DFT results

Q: What does LC-ωPBE-D3(BJ)/SMD//B3LYP-D4 give for OH⁻ attack on a SiH(GeH₃)F-GeH₃ cluster representing SiGe with Si–Ge bond rupture in aqueous medium (3 extra explicit H2O, [etchant] = 1 M, associative pathway) (remark: this method missed its lab check)?
A: The complexation free energy at 25 °C (reactant complex minus separated reactants) is 41.1 kJ/mol, the free-energy difference at 25 °C (first intermediate, an adduct, minus separated reactants) is -14.8 kJ/mol, the G(TS2) − G(separated reactants) for the Si–Ge bond-breaking step at 25 °C is 7.6 kJ/mol, the Gibbs energy of the 2nd intermediate with respect to the infinitely separated reactants at 25 °C (bond ruptured, new group attached to the centre) is 0.3 kJ/mol, the Gibbs energy ΔG of transition state 3 (hydrogen transfer step) with respect to infinitely separated reactants at 25 °C is 0.4 kJ/mol and the ΔG of the product complex vs. separated reactants (25 °C) is -92.0 kJ/mol.

Q: What does ωB97M-V/SMD//B3LYP-D4 give for OH⁻ attack in water that cleaves the Ge–O bond of GeF₃-OSiH₃ (a molecular model of SiGe oxide) (3 extra explicit H2O, [etchant] = 1 M, associative pathway) (remark: this method missed its lab check)?
A: The complexation free energy at 25 °C (reactant complex minus separated reactants) is 38.5 kJ/mol, the free-energy difference at 25 °C (first intermediate, an adduct, minus separated reactants) is -120.9 kJ/mol, the Gibbs free energy change ΔG on going from the separated reactants to the second TS (Ge–O bond formation) at 25 °C is -109.3 kJ/mol, the free energy of intermediate 2 (an adduct) with respect to the isolated reactants at 25 °C is -123.9 kJ/mol, the G_rel of the 3rd TS (2 H transfers, T = 25 °C, separated reactants as reference) is -91.0 kJ/mol and the Gibbs energy of the third reaction intermediate (adduct) minus the summed Gibbs energies of the individual reactants at 25 °C is -106.3 kJ/mol.

Q: What does r2SCAN-D4/SMD//B3LYP-D4 give for the aqueous cleavage of the Si-O bond of Si(CH3)2(OH)-OSi(OH)3 (a cluster model of a low-k organosilicate) by acid hydrolysis with H3O⁺ (3 further explicit waters, etchant at 1 mol/L, associative path) (remark: this method missed its lab check; probably too high, as the hydronium must stay beside the bond)?
A: The complexation free energy at 25 °C (reactant complex minus separated reactants) is 13.9 kJ/mol, the G(adduct intermediate) − G(separated reactants) at 25 °C is 88.6 kJ/mol, the G(TS2) − G(separated reactants) for the Si–O bond-breaking step at 25 °C is 100.0 kJ/mol and the ΔG of the product complex vs. separated reactants (25 °C) is 43.7 kJ/mol.

Task: estimate the PBE0-D3(BJ)/SMD//B3LYP-D4 result for HF₂⁻ attack on a TiF₃-OTi(OH)₃ cluster representing TiO₂ with Ti–O bond rupture in aqueous medium (3 additional explicit waters, etchant concentration 1 mol/L, via initial coordination of the entering group to the metal) (remark: this method missed its lab check; includes the metal's uptake of water; the metal may hold too few waters; forms with a further bridge, which can be much lower, were left out).
Answer: complexation free energy at 25 °C (reactant complex minus separated reactants) -29.6 kJ/mol, G(TS1) − G(separated reactants) for Ti–F bond formation with H transfer at 25 °C -4.3 kJ/mol, relative free energy ΔG of IM1 at 25 °C (bond still intact, new ligand other than water at the metal centre, separated reactants taken as zero) -47.1 kJ/mol, ΔG‡ of TS2 (Ti–F bond making with H transfer, 25 °C) measured from the separated reactants -24.5 kJ/mol, G(INT2) − G(separated reactants) at 25 °C (bond intact, new non-aqua ligand on the metal) -59.6 kJ/mol and Gibbs energy ΔG of transition state 3 (hydrogen transfer step) with respect to infinitely separated reactants at 25 °C -51.4 kJ/mol

Q: What does LC-ωPBE-D3(BJ)/SMD//B3LYP-D4 give for the water-induced splitting of the Si–N linkage of Si(NH₂)₂(OH)-NHSiH₃ (a molecular model of silicon nitride) in aqueous media (associative route in pure H₂O, 3 explicit waters in addition to the reactants) (remark: this method missed its lab check)?
A: The complexation free energy at 25 °C (reactant complex minus separated reactants) is 20.0 kJ/mol, the Gibbs free energy of the first transition state (Si-O bond formation) relative to the separated reactants at 25 °C is 58.1 kJ/mol, the free-energy difference at 25 °C (first intermediate, an adduct, minus separated reactants) is 53.2 kJ/mol, the free energy of intermediate 2 (an adduct) with respect to the isolated reactants at 25 °C is -6.0 kJ/mol, the Gibbs energy ΔG of transition state 3 (hydrogen transfer step) with respect to infinitely separated reactants at 25 °C is 25.8 kJ/mol and the Gibbs energy of the third reaction intermediate (adduct) minus the summed Gibbs energies of the individual reactants at 25 °C is 24.7 kJ/mol.

Q: What does DLPNO-CCSD(T)/CBS//B3LYP-D4 plus ωB97M-V/SMD solvation give for the aqueous Si-Si bond oxidation reaction Si(OH)₃-SiH₃ + H₂O₂ (cluster model of silicon) (explicit solvation by 3 extra waters, 1 molar etchant, oxidation in more than one elementary step) (remark: this method missed its lab check)?
A: The complexation free energy at 25 °C (reactant complex minus separated reactants) is 23.7 kJ/mol, the free-energy difference at 25 °C (first intermediate, an adduct, minus separated reactants) is 80.9 kJ/mol, the free energy of intermediate 2 (an adduct) with respect to the isolated reactants at 25 °C is 61.4 kJ/mol, the Gibbs energy of the third transition state relative to the separated reactants (Si-O forms, Si-Si breaks, O-O breaks and 2 H transfers, 25 °C) is 100.8 kJ/mol and the ΔG of the product complex vs. separated reactants (25 °C) is -540.4 kJ/mol.

Q: What does PBE0-D3(BJ)/SMD//B3LYP-D4 give for the tin-oxo resist model compound Sn(CH₃)(OH)₂-OSn(OH)₂CH₃ undergoing Sn–O cleavage by NH₃ in aqueous medium (3 additional explicit waters, etchant concentration 1 mol/L, via initial coordination of the entering group to the metal) (remark: this method missed its lab check; includes the metal's uptake of water; the metal may hold too few waters; forms with a further bridge, which can be much lower, were left out)?
A: The complexation free energy at 25 °C (reactant complex minus separated reactants) is 2.0 kJ/mol, the Gibbs free energy of the first transition state (Sn-N bond formation) relative to the separated reactants at 25 °C is 16.3 kJ/mol, the relative free energy ΔG of IM1 at 25 °C (bond still intact, new ligand other than water at the metal centre, separated reactants taken as zero) is -11.7 kJ/mol, the Gibbs free energy of TS2 (2 H transfers) relative to the separated reactants at 25 °C is 13.0 kJ/mol, the G(INT2) − G(separated reactants) at 25 °C (bond intact, new non-aqua ligand on the metal) is -22.0 kJ/mol and the ΔG(TS3, Sn–O cleavage) vs. separated reactants at 25 °C is 4.4 kJ/mol.

Task: estimate the ωB97M-V/SMD//B3LYP-D4 result for the aqueous cleavage of the Si-N bond of Si(NH2)2(OH)-NHSiH3 (a cluster model of silicon nitride) by F⁻ with NH4⁺ (3 further explicit waters, etchant at 1 mol/L, its parts already together, associative path) (remark: this method missed its lab check).
Answer: complexation free energy at 25 °C (reactant complex minus separated reactants) 12.8 kJ/mol, Gibbs free energy of the first transition state (Si-F bond formation) relative to the separated reactants at 25 °C 43.4 kJ/mol, free-energy difference at 25 °C (first intermediate, an adduct, minus separated reactants) 28.9 kJ/mol, free energy of intermediate 2 (an adduct) with respect to the isolated reactants at 25 °C -16.2 kJ/mol, Gibbs energy of the third reaction intermediate (adduct) minus the summed Gibbs energies of the individual reactants at 25 °C 7.4 kJ/mol and ΔG_TS4 relative to the sum of the isolated reactants (H transfer, T = 25 °C) 39.7 kJ/mol

Q: What does ωB97M-V/C-PCM//B3LYP-D4 give for Si-Ge bond breaking by F⁻(aq) in SiGe modeled as a SiH(GeH₃)(OH)-GeH₃ cluster (3 extra explicit H2O, [etchant] = 1 M, associative pathway) (remark: this method missed its lab check)?
A: The complexation free energy at 25 °C (reactant complex minus separated reactants) is 22.7 kJ/mol, the Gibbs free energy of the first transition state (Si-F bond formation) relative to the separated reactants at 25 °C is 32.2 kJ/mol, the free-energy difference at 25 °C (first intermediate, an adduct, minus separated reactants) is 15.7 kJ/mol, the G(TS2) − G(separated reactants) for the Si–Ge bond-breaking step at 25 °C is 23.4 kJ/mol, the Gibbs energy of the 2nd intermediate with respect to the infinitely separated reactants at 25 °C (bond ruptured, new group attached to the centre) is 18.5 kJ/mol and the Gibbs energy ΔG of transition state 3 (hydrogen transfer step) with respect to infinitely separated reactants at 25 °C is 27.1 kJ/mol.

Q: What does ωB97M-V/C-PCM//B3LYP-D4 give for the solution-phase oxidation by HO₂⁻ of the Si–Si linkage in Si(SiH₃)₃–SiH₃ (a cluster mimicking silicon, with water as solvent) (explicit solvation by 3 extra waters, 1 molar etchant, oxidation in more than one elementary step) (remark: this method missed its lab check; a structure keeps a stray imaginary mode)?
A: The complexation free energy at 25 °C (reactant complex minus separated reactants) is 23.7 kJ/mol.

Task: estimate the ωB97M-V/SMD//B3LYP-D4 result for the aqueous cleavage of the Si-N bond of SiH-NH at a corner of the cage Si4(NH)6, whose other corners bear H (a cluster model of silicon nitride) by water (associative route in pure H₂O, 3 explicit waters in addition to the reactants) (remark: this method missed its lab check).
Answer: complexation free energy at 25 °C (reactant complex minus separated reactants) 10.7 kJ/mol, G(TS1) − G(separated reactants) for Si–O bond formation with H transfer at 25 °C 79.4 kJ/mol, G(adduct intermediate) − G(separated reactants) at 25 °C 34.9 kJ/mol, G(TS2) − G(separated reactants) for the Si–N bond-breaking step at 25 °C 35.0 kJ/mol and ΔG of the product complex vs. separated reactants (25 °C) -93.6 kJ/mol

Q: What does ωB97M-V/SMD//B3LYP-D4 give for the aqueous cleavage of the Ge-Si bond of Ge(OSiH3)(SiH3)2-SiH3 (a cluster model of SiGe under its native oxide) by HF (with 3 extra water molecules treated explicitly, 1 mol L⁻¹ etchant, direct pathway involving no adduct) (remark: this method missed its lab check)?
A: The complexation free energy at 25 °C (reactant complex minus separated reactants) is 29.7 kJ/mol, the relative Gibbs energy of the TS at 25 °C (Ge-F formation, Ge-Si cleavage and 3 H transfers, separated reactants = 0) is 153.5 kJ/mol and the ΔG of the product complex vs. separated reactants (25 °C) is -3.9 kJ/mol.